First-principles data

Crystal & Space group & Case & Method & Remark & A_iso(¹³⁹La) [MHz] & ¹³⁹La dipolar hyperfine term A_dip (A∥ = A_iso + 2A_dip) [MHz] \\
\hline
hexagonal La2O3 & P-3m1 & vacancy of La next to a vacancy of O, charge -2, spin 1/2, on the O site with 4 La at a mean 2.39 Å, about Cs symmetry, nucleus: La with 7 O at 2.35 to 2.71 Å, 3.95 Å from the atom with the most spin, mean of 2 alike & r2SCAN on HSE06 geometries & the isotropic part lacks core polarization & 12.1 & 0.33 \\